Computed values

crystal & case & functional & remark & result \\
\hline
amorphous InGaZnO4 of low density (5.24 g/cm³) & In atom (with a share of the trapped electrons; neighbours O at 2.12, 2.14 and 2.34 Å; nearest metal Zn at 2.82 Å; 1.46 Å from the defect) at an O vacancy (charge 0; the missing O was bonded to 2 In and 2 Zn; nearest metals In at 1.5 Å, Zn at 2.3 Å, In at 2.3 Å, Zn at 3.3 Å and Ga at 3.4 Å) & LAK on r2SCAN geometries & such values missed their lab check, which had only other elements; a learned potential made the glass & ¹¹⁵In quadrupolar coupling constant C_Q 397 MHz; EFG asymmetry parameter η 0.69 \\
amorphous oxide with a metal composition of In:Ga:Zn = 2:1:1 & In atom (bonded to 5 O at 2.08 to 2.18 Å), quenched sample no. 3, free of defects & LAK on r2SCAN geometries & such values missed their lab check, which had only other elements; a learned potential made the glass & ¹¹⁵In quadrupolar coupling constant C_Q -145 MHz \\